Computed values

orthorhombic Mg2Al (space group Cmcm, orthorhombic) by r2SCAN -> ρλ along the worst axis 10.0 ×10⁻¹⁶ Ω m²
orthorhombic TaSe5 (space group Cmcm, orthorhombic) by r²SCAN+rVV10 -> ħω_p 3.52 eV, rms band velocity at the Fermi level 7.17 ×10⁵ m/s, bulk resistivity × electron mean free path 30.3 ×10⁻¹⁶ Ω m², ħω_p,min 0.67 eV, largest intraband plasma frequency 4.57 eV, ρλ product along the best axis 19.5 ×10⁻¹⁶ Ω m²
triclinic C22H24N2O6S (space group P1, triclinic) by r²SCAN+rVV10 -> C44 7.3 GPa, C55 6.3 GPa, C66 4.3 GPa, C14 -1.0 GPa, C15 0.9 GPa, C16 -0.2 GPa
Ba2Pd3InGa4 (space group P-4m2) by r2SCAN -> E_form -0.63 eV per atom
CaMg11Al (space group C2/m) by r2SCAN -> width of the energy range where the principal components of Re ε differ in sign 0.00 eV, average interband contribution to Im(ε) in the 800–2500 nm range 70
orthorhombic NaSF5 (space group Pnma, orthorhombic) by r2SCAN -> conduction-band effective mass 7.00 m_e
triclinic La2ZnCrO6 (space group P-1, triclinic) by r²SCAN+U -> density of states effective mass for electrons 5.0 m_e, NC (300 K) 2.8e+20 cm^-3, energy distance to the next-lowest conduction band with the same spin orientation 1.42 eV, effective mass (holes) 5.9 m_e, valence band DOS mass 12 m_e, effective density of states at the valence band edge at 300 K 1e+21 cm^-3
Nb5PdAu4 (space group P4/mmm) by r2SCAN -> ħω_p 6.31 eV, rms band velocity at the Fermi level 6.05 ×10⁵ m/s, bulk resistivity × electron mean free path 8.05 ×10⁻¹⁶ Ω m², ħω_p,min 4.91 eV, largest intraband plasma frequency 6.91 eV, ρλ product along the best axis 6.41 ×10⁻¹⁶ Ω m²
tetragonal ordered Hg0.4Cd0.6Se0.2S0.8 (space group I-4m2, tetragonal) by r²SCAN+rVV10 -> C11 83.8 GPa, C12 37.6 GPa, C13 54.9 GPa, C33 70.2 GPa, C44 19.2 GPa, C66 7.9 GPa
CaLa3Ru (space group Pm-3m) by r2SCAN -> color coordinate L* 77, colour parameter a* -3, CIELAB b* (+ yellow, − blue) 2, CIE 1976 a,b chroma 4
monoclinic AgSn2Sb3 (space group Cc, monoclinic) by r²SCAN+rVV10 -> EFG tensor eigenvalue Vzz for Ag 3.06 ×10²¹ V/m², EFG asymmetry (Ag) 0.71
cubic KCe2S4 (space group Fd-3m, cubic) by r²SCAN+rVV10 -> cell volume per atom 30.8 Å³ per atom
monoclinic RbGa3Cl8 (space group C2/m, monoclinic) by r²SCAN+rVV10 -> average partial charge on rubidium by Bader partitioning 0.89 e, average partial charge on gallium by Bader partitioning 1.37 e, average partial charge on chlorine by Bader partitioning -0.63 e
C15 TiCr2 by r2SCAN -> E_form 0.08 eV per atom
Ba2AgPuO6 (space group C2/m) by r²SCAN+U -> calculated smallest direct gap 1.41 eV, calculated fundamental gap including spin–orbit effects 1.09 eV
tetragonal Ba2PdAg3Sb4 (space group P-4m2, tetragonal) by r²SCAN+rVV10 -> color coordinate L* 67, colour parameter a* -1, CIELAB b* (+ yellow, − blue) -7, CIE 1976 a,b chroma 7
BaN (space group C2/m) by r²SCAN+rVV10 shifted to the HSE06 gap -> calculated E_onset − Eg 0.06 eV, energy at which direct absorption first reaches 10 per micrometre 1.58 eV, coefficient of direct absorption for 589 nm light 18 per μm, ideal PCE at 0.5 μm absorber thickness (direct transitions only) 31.1 %
monoclinic Co2PuBr8 (space group C2/m, monoclinic) by r²SCAN+U+rVV10 -> EFG tensor eigenvalue Vzz for Co 2.74 ×10²¹ V/m², EFG asymmetry (Co) 0.63, magnitude of CQ(Co) 27.8 MHz, highest zero-field quadrupole resonance frequency of the Co nuclei 5.71 MHz
tetragonal Pb4MnS5 (space group I4, tetragonal) by r²SCAN+rVV10 -> me* (∥ ab) 0.32 m_e, electron effective mass along the c axis 0.25 m_e
trigonal CaMgCu2Ge2 (space group P-3m1, trigonal) by r2SCAN -> reflectivity for light of wavelength 450 nm 42 %, reflectivity for light of wavelength 550 nm 36 %, reflectivity for light of wavelength 633 nm 34 %, reflectivity for light of wavelength 650 nm 39 %
monoclinic C15H13BrO3S (space group P2_1, monoclinic) by r²SCAN+rVV10 shifted to the HSE06 gap -> n∞ 1.94, ε_inf 3.75, index of refraction at 589 nm 2.15, optical anisotropy Δn in the long-wavelength limit 0.298, 589 nm birefringence 0.545, energy at which direct absorption first reaches 1 per micrometre 2.52 eV
EuTiSbO6 (space group P312), 121Sb Mössbauer spectrum by r2SCAN -> Sb isomer shift δ (vs. InSb) 8.20 mm/s, signed quadrupole coupling constant (QCC) of Sb -1.08 mm/s, EFG tensor eigenvalue Vzz for Sb 2.46 ×10²¹ V/m², EFG asymmetry (Sb) 0.00
Sr2Al3 (space group Fdd2) by r2SCAN -> Re(ε) at 633 nm -7.6, optical dielectric constant (imaginary part, 633 nm) 19
hexagonal LaPdPt3B (space group P6/mmm, hexagonal) by r2SCAN -> color coordinate L* 80, colour parameter a* 0.00, CIELAB b* (+ yellow, − blue) 1, CIE 1976 a,b chroma 1